With r2SCAN with spin–orbit coupling, we obtain for conduction-band electrons in barite-type KClO<sub>4</sub> an absolute Seebeck coefficient S(T = 300 K) at doping level N = 1e+18 cm⁻³ of -428 μV/K, an absolute Seebeck coefficient S(T = 300 K) at doping level N = 1e+19 cm⁻³ of -236 μV/K and an absolute Seebeck coefficient S(T = 300 K) at doping level N = 1e+20 cm⁻³ of -81 μV/K.
Calculations on conduction-band electrons in orthorhombic CaC<sub>2</sub>O<sub>4</sub> (Pmna) with HSE06 with spin–orbit coupling yield an absolute Seebeck coefficient S(T = 300 K) at doping level N = 1e+18 cm⁻³ of -724 μV/K, an absolute Seebeck coefficient S(T = 300 K) at doping level N = 1e+19 cm⁻³ of -526 μV/K, an absolute Seebeck coefficient S(T = 300 K) at doping level N = 1e+20 cm⁻³ of -329 μV/K and an absolute Seebeck coefficient S(T = 300 K) at doping level N = 1e+21 cm⁻³ of -143 μV/K.